zinc-blende gallium monophosphide, substitutional Li impurity at the Ga site (Li_Ga), charge -2, atom: P with 3 Ga at 2.31 Å and 1 Li at 2.35 Å, 2.3 Å from the defect by PBEsol ΔSCF on r2SCAN geometries (remark: such values missed their lab check, which had only other elements; one k-point can split like atoms by about 0.3 eV) → P 2p core-level shift relative to the perfect crystal -1.23 eV